Calculated properties

| Crystal | System | Theory | Bader charge of the Mo atom (defect charge +2) [e] | Bader charge of the Mo atom (defect charge +1) [e] | Bader charge of the Mo atom (defect charge 0) [e] | Bader charge of the Mo atom (defect charge -1) [e] | Bader charge of the Mo atom (defect charge -3) [e] | Bader charge of the Mo atom (defect charge -4) [e] |
|---|---|---|---|---|---|---|---|---|
| zircon-type ZrSiO4 | Mo dopant on a Si site (MoSi) | DFT (r2SCAN) | 2.77 | 2.48 | 2.19 | 1.84 | 1.32 | 1.07 |